Formula	Symmetry	Functional	Result
CrCsCl3	C2/c	r2SCAN+U+rVV10	root mean square displacement (RMSD) of Cl along the crystallographic a axis at 298 K 0.144 angstrom; root mean square displacement (RMSD) of Cl along the crystallographic b axis at 298 K 0.142 angstrom; rms vibrational amplitude of chlorine in the c direction at 298 K 0.151 angstrom
Ga2InN3	Cmc2_1	DFT (r2SCAN)	root mean square displacement (RMSD) of In along the crystallographic a axis at 298 K 0.064 angstrom; root mean square displacement (RMSD) of In along the crystallographic b axis at 298 K 0.065 angstrom; rms vibrational amplitude of indium in the c direction at 298 K 0.069 angstrom; root mean square displacement (RMSD) of Ga along the crystallographic a axis at 298 K 0.060 angstrom; root mean square displacement (RMSD) of Ga along the crystallographic b axis at 298 K 0.060 angstrom; rms vibrational amplitude of gallium in the c direction at 298 K 0.062 angstrom
NbCoO4	C2/m	r2SCAN+U	root mean square displacement (RMSD) of O along the crystallographic a axis at 298 K 0.073 angstrom; root mean square displacement (RMSD) of O along the crystallographic b axis at 298 K 0.078 angstrom; rms vibrational amplitude of oxygen in the c direction at 298 K 0.071 angstrom
PdCaBa3O6	R-3c	DFT (r2SCAN)	rms vibrational amplitude of oxygen in the c direction at 298 K 0.081 angstrom; root mean square atomic displacement (O, ⊥ c, 298 K) 0.088 angstrom
Sr7Ru4O19	C2/m	DFT (r2SCAN)	root mean square displacement (RMSD) of Sr along the crystallographic a axis at 298 K 0.090 angstrom; root mean square displacement (RMSD) of Sr along the crystallographic b axis at 298 K 0.096 angstrom; rms vibrational amplitude of strontium in the c direction at 298 K 0.084 angstrom; root mean square displacement (RMSD) of Ru along the crystallographic a axis at 298 K 0.062 angstrom; root mean square displacement (RMSD) of Ru along the crystallographic b axis at 298 K 0.066 angstrom; rms vibrational amplitude of ruthenium in the c direction at 298 K 0.064 angstrom
HoAsS	Pnma	DFT (r2SCAN)	root mean square displacement (RMSD) of Ho along the crystallographic a axis at 298 K 0.077 angstrom; root mean square displacement (RMSD) of Ho along the crystallographic b axis at 298 K 0.070 angstrom; rms vibrational amplitude of holmium in the c direction at 298 K 0.071 angstrom; root mean square displacement (RMSD) of As along the crystallographic a axis at 298 K 0.080 angstrom; root mean square displacement (RMSD) of As along the crystallographic b axis at 298 K 0.077 angstrom; rms vibrational amplitude of arsenic in the c direction at 298 K 0.076 angstrom
Sc4O	Cmce	DFT (r2SCAN)	root mean square displacement (RMSD) of Sc along the crystallographic a axis at 298 K 0.084 angstrom; root mean square displacement (RMSD) of Sc along the crystallographic b axis at 298 K 0.082 angstrom; rms vibrational amplitude of scandium in the c direction at 298 K 0.090 angstrom; root mean square displacement (RMSD) of O along the crystallographic a axis at 298 K 0.088 angstrom; root mean square displacement (RMSD) of O along the crystallographic b axis at 298 K 0.086 angstrom; rms vibrational amplitude of oxygen in the c direction at 298 K 0.082 angstrom
ScCu2O4	C2/c	DFT (r2SCAN)	root mean square displacement (RMSD) of O along the crystallographic a axis at 298 K 0.075 angstrom; root mean square displacement (RMSD) of O along the crystallographic b axis at 298 K 0.067 angstrom; rms vibrational amplitude of oxygen in the c direction at 298 K 0.074 angstrom
PtCa2N2	I4/mmm	DFT (r2SCAN)	rms vibrational amplitude of calcium in the c direction at 298 K 0.078 angstrom; root mean square atomic displacement (Ca, ⊥ c, 298 K) 0.080 angstrom; rms vibrational amplitude of platinum in the c direction at 298 K 0.065 angstrom; root mean square atomic displacement (Pt, ⊥ c, 298 K) 0.081 angstrom; rms vibrational amplitude of nitrogen in the c direction at 298 K 0.073 angstrom; root mean square atomic displacement (N, ⊥ c, 298 K) 0.090 angstrom
V2P4S13	P-1	r2SCAN+rVV10	root mean square displacement (RMSD) of S along the crystallographic a axis at 298 K 0.141 angstrom; root mean square displacement (RMSD) of S along the crystallographic b axis at 298 K 0.128 angstrom; rms vibrational amplitude of sulfur in the c direction at 298 K 0.134 angstrom
GaTi2N	P6_3/mmc	DFT (r2SCAN)	rms vibrational amplitude of titanium in the c direction at 298 K 0.056 angstrom; root mean square atomic displacement (Ti, ⊥ c, 298 K) 0.055 angstrom; rms vibrational amplitude of gallium in the c direction at 298 K 0.059 angstrom; root mean square atomic displacement (Ga, ⊥ c, 298 K) 0.093 angstrom; rms vibrational amplitude of nitrogen in the c direction at 298 K 0.066 angstrom; root mean square atomic displacement (N, ⊥ c, 298 K) 0.057 angstrom
InScLa2O6	P2_1/c	DFT (r2SCAN)	root mean square displacement (RMSD) of La along the crystallographic a axis at 298 K 0.074 angstrom; root mean square displacement (RMSD) of La along the crystallographic b axis at 298 K 0.073 angstrom; rms vibrational amplitude of lanthanum in the c direction at 298 K 0.075 angstrom; root mean square displacement (RMSD) of Sc along the crystallographic a axis at 298 K 0.064 angstrom; root mean square displacement (RMSD) of Sc along the crystallographic b axis at 298 K 0.064 angstrom; rms vibrational amplitude of scandium in the c direction at 298 K 0.064 angstrom
AgBF4	Pnma	DFT (r2SCAN)	root mean square displacement (RMSD) of F along the crystallographic a axis at 298 K 0.174 angstrom; root mean square displacement (RMSD) of F along the crystallographic b axis at 298 K 0.191 angstrom; rms vibrational amplitude of fluorine in the c direction at 298 K 0.178 angstrom
CoNaRb2F6	Immm	r2SCAN+U	root mean square displacement (RMSD) of Rb along the crystallographic a axis at 298 K 0.122 angstrom; root mean square displacement (RMSD) of Rb along the crystallographic b axis at 298 K 0.122 angstrom; rms vibrational amplitude of rubidium in the c direction at 298 K 0.116 angstrom; root mean square displacement (RMSD) of Na along the crystallographic a axis at 298 K 0.105 angstrom; root mean square displacement (RMSD) of Na along the crystallographic b axis at 298 K 0.104 angstrom; rms vibrational amplitude of sodium in the c direction at 298 K 0.103 angstrom
AuP	Imma	DFT (r2SCAN)	root mean square displacement (RMSD) of Au along the crystallographic a axis at 298 K 0.131 angstrom; root mean square displacement (RMSD) of Au along the crystallographic b axis at 298 K 0.099 angstrom; rms vibrational amplitude of gold in the c direction at 298 K 0.143 angstrom; root mean square displacement (RMSD) of P along the crystallographic a axis at 298 K 0.094 angstrom; root mean square displacement (RMSD) of P along the crystallographic b axis at 298 K 0.084 angstrom; rms vibrational amplitude of phosphorus in the c direction at 298 K 0.121 angstrom
LiBeN	P21/c	DFT (r2SCAN)	root mean square displacement (RMSD) of N along the crystallographic a axis at 298 K 0.079 angstrom; root mean square displacement (RMSD) of N along the crystallographic b axis at 298 K 0.070 angstrom; rms vibrational amplitude of nitrogen in the c direction at 298 K 0.061 angstrom
ordered MnSe1.5S0.5	Pm	r2SCAN+rVV10	root mean square displacement (RMSD) of S along the crystallographic a axis at 298 K 0.093 angstrom; root mean square displacement (RMSD) of S along the crystallographic b axis at 298 K 0.090 angstrom; rms vibrational amplitude of sulfur in the c direction at 298 K 0.110 angstrom
InMg2AgSe4	I-42m	r2SCAN+rVV10	rms vibrational amplitude of silver in the c direction at 298 K 0.187 angstrom; root mean square atomic displacement (Ag, ⊥ c, 298 K) 0.176 angstrom; rms vibrational amplitude of magnesium in the c direction at 298 K 0.136 angstrom; root mean square atomic displacement (Mg, ⊥ c, 298 K) 0.132 angstrom; rms vibrational amplitude of indium in the c direction at 298 K 0.122 angstrom; root mean square atomic displacement (In, ⊥ c, 298 K) 0.127 angstrom
CrGaO3	C2/c	r2SCAN+U	root mean square displacement (RMSD) of O along the crystallographic a axis at 298 K 0.075 angstrom; root mean square displacement (RMSD) of O along the crystallographic b axis at 298 K 0.071 angstrom; rms vibrational amplitude of oxygen in the c direction at 298 K 0.067 angstrom
Cs2GeS4	C2/m	r2SCAN+rVV10	root mean square displacement (RMSD) of S along the crystallographic a axis at 298 K 0.137 angstrom; root mean square displacement (RMSD) of S along the crystallographic b axis at 298 K 0.157 angstrom; rms vibrational amplitude of sulfur in the c direction at 298 K 0.142 angstrom
AgCuIn2Sn2S8	Imm2	DFT (r2SCAN)	root mean square displacement (RMSD) of In along the crystallographic a axis at 298 K 0.108 angstrom; root mean square displacement (RMSD) of In along the crystallographic b axis at 298 K 0.097 angstrom; rms vibrational amplitude of indium in the c direction at 298 K 0.106 angstrom; root mean square displacement (RMSD) of Sn along the crystallographic a axis at 298 K 0.087 angstrom; root mean square displacement (RMSD) of Sn along the crystallographic b axis at 298 K 0.104 angstrom; rms vibrational amplitude of tin in the c direction at 298 K 0.092 angstrom
Ca5GeBr12	C2/m	r2SCAN+rVV10	root mean square displacement (RMSD) of Br along the crystallographic a axis at 298 K 0.150 angstrom; root mean square displacement (RMSD) of Br along the crystallographic b axis at 298 K 0.151 angstrom; rms vibrational amplitude of bromine in the c direction at 298 K 0.156 angstrom
OsPS	P2_1/c	DFT (r2SCAN)	root mean square displacement (RMSD) of Os along the crystallographic a axis at 298 K 0.043 angstrom; root mean square displacement (RMSD) of Os along the crystallographic b axis at 298 K 0.043 angstrom; rms vibrational amplitude of osmium in the c direction at 298 K 0.043 angstrom; root mean square displacement (RMSD) of P along the crystallographic a axis at 298 K 0.055 angstrom; root mean square displacement (RMSD) of P along the crystallographic b axis at 298 K 0.054 angstrom; rms vibrational amplitude of phosphorus in the c direction at 298 K 0.055 angstrom
AlCu2BS4	I-4	DFT (r2SCAN)	rms vibrational amplitude of copper in the c direction at 298 K 0.109 angstrom; root mean square atomic displacement (Cu, ⊥ c, 298 K) 0.106 angstrom; rms vibrational amplitude of aluminum in the c direction at 298 K 0.078 angstrom; root mean square atomic displacement (Al, ⊥ c, 298 K) 0.082 angstrom; rms vibrational amplitude of boron in the c direction at 298 K 0.080 angstrom; root mean square atomic displacement (B, ⊥ c, 298 K) 0.081 angstrom
PtSiSb	P21/c	DFT (r2SCAN)	root mean square displacement (RMSD) of Pt along the crystallographic a axis at 298 K 0.061 angstrom; root mean square displacement (RMSD) of Pt along the crystallographic b axis at 298 K 0.059 angstrom; rms vibrational amplitude of platinum in the c direction at 298 K 0.061 angstrom; root mean square displacement (RMSD) of Si along the crystallographic a axis at 298 K 0.071 angstrom; root mean square displacement (RMSD) of Si along the crystallographic b axis at 298 K 0.068 angstrom; rms vibrational amplitude of silicon in the c direction at 298 K 0.069 angstrom
CrMgF4	C2/c	r2SCAN+U	root mean square displacement (RMSD) of F along the crystallographic a axis at 298 K 0.102 angstrom; root mean square displacement (RMSD) of F along the crystallographic b axis at 298 K 0.118 angstrom; rms vibrational amplitude of fluorine in the c direction at 298 K 0.102 angstrom
Sn2Bi2Te5	P-3m1	r2SCAN+rVV10	rms vibrational amplitude of bismuth in the c direction at 298 K 0.132 angstrom; root mean square atomic displacement (Bi, ⊥ c, 298 K) 0.115 angstrom; rms vibrational amplitude of tin in the c direction at 298 K 0.128 angstrom; root mean square atomic displacement (Sn, ⊥ c, 298 K) 0.118 angstrom; rms vibrational amplitude of tellurium in the c direction at 298 K 0.111 angstrom; root mean square atomic displacement (Te, ⊥ c, 298 K) 0.101 angstrom
Na2TeO3	P21/c	DFT (r2SCAN)	root mean square displacement (RMSD) of Na along the crystallographic a axis at 298 K 0.121 angstrom; root mean square displacement (RMSD) of Na along the crystallographic b axis at 298 K 0.124 angstrom; rms vibrational amplitude of sodium in the c direction at 298 K 0.128 angstrom; root mean square displacement (RMSD) of Te along the crystallographic a axis at 298 K 0.087 angstrom; root mean square displacement (RMSD) of Te along the crystallographic b axis at 298 K 0.089 angstrom; rms vibrational amplitude of tellurium in the c direction at 298 K 0.092 angstrom
V3Ta2Si	P6_3/mmc	DFT (r2SCAN)	rms vibrational amplitude of tantalum in the c direction at 298 K 0.058 angstrom; root mean square atomic displacement (Ta, ⊥ c, 298 K) 0.065 angstrom; rms vibrational amplitude of vanadium in the c direction at 298 K 0.058 angstrom; root mean square atomic displacement (V, ⊥ c, 298 K) 0.072 angstrom; rms vibrational amplitude of silicon in the c direction at 298 K 0.061 angstrom; root mean square atomic displacement (Si, ⊥ c, 298 K) 0.077 angstrom
MnScGe	P-62m	DFT (r2SCAN)	rms vibrational amplitude of scandium in the c direction at 298 K 0.076 angstrom; root mean square atomic displacement (Sc, ⊥ c, 298 K) 0.080 angstrom; rms vibrational amplitude of manganese in the c direction at 298 K 0.090 angstrom; root mean square atomic displacement (Mn, ⊥ c, 298 K) 0.076 angstrom; rms vibrational amplitude of germanium in the c direction at 298 K 0.071 angstrom; root mean square atomic displacement (Ge, ⊥ c, 298 K) 0.080 angstrom
NiCN2	P6_3/mmc	DFT (r2SCAN)	rms vibrational amplitude of nickel in the c direction at 298 K 0.068 angstrom; root mean square atomic displacement (Ni, ⊥ c, 298 K) 0.074 angstrom; rms vibrational amplitude of carbon in the c direction at 298 K 0.067 angstrom; root mean square atomic displacement (C, ⊥ c, 298 K) 0.080 angstrom; rms vibrational amplitude of nitrogen in the c direction at 298 K 0.069 angstrom; root mean square atomic displacement (N, ⊥ c, 298 K) 0.090 angstrom
CrGaPtO6	P4_2nm	DFT (r2SCAN)	rms vibrational amplitude of platinum in the c direction at 298 K 0.042 angstrom; root mean square atomic displacement (Pt, ⊥ c, 298 K) 0.046 angstrom; rms vibrational amplitude of gallium in the c direction at 298 K 0.053 angstrom; root mean square atomic displacement (Ga, ⊥ c, 298 K) 0.063 angstrom; rms vibrational amplitude of chromium in the c direction at 298 K 0.049 angstrom; root mean square atomic displacement (Cr, ⊥ c, 298 K) 0.057 angstrom